Computed values

When vanadium impurity atoms dissolved in cubic nickel disilicide (NiSi2) [Fm-3m] (Δμ_i ≤ 0 and vacancy E_f ≥ 0 as the only bounds on the rich limits, no limits from other compounds) is calculated with optB86b-vdW on r2SCAN geometries (remark: not checked against measurements; this route is in doubt), the equilibrium activation energy of diffusion as an interstitial, from its most stable site (Ni-rich) is 5.24 eV and the equilibrium activation energy of diffusion as an interstitial, from its most stable site (Si-rich) is 5.24 eV.